Simulation summary

## AgNi(SO4)2 (C2/m)
r²SCAN+U shifted to the HSE06 gap results
refractive index at 589 nm (along b): 1.47
refractive index at 589 nm (at 16° from a): 2.04
refractive index at 589 nm (at 20° from c): 2.67

## KAgS2 (C2/c)
r²SCAN+rVV10 shifted to the HSE06 gap results
refractive index at 589 nm (along b): 2.10
refractive index at 589 nm (nearly perpendicular to the bc plane): 2.14
refractive index at 589 nm (at 5° from c): 2.67

## Hg2ZnS3 (Cmc21)
r²SCAN shifted to the HSE06 gap results
refractive index at 589 nm (along a): 2.74
refractive index at 589 nm (along b): 2.76
refractive index at 589 nm (along c): 2.77

## NaSrBi (P-62m)
r²SCAN+rVV10 shifted to the HSE06 gap results
refractive index at 589 nm (across c): 4.42
refractive index at 589 nm (along c): 3.65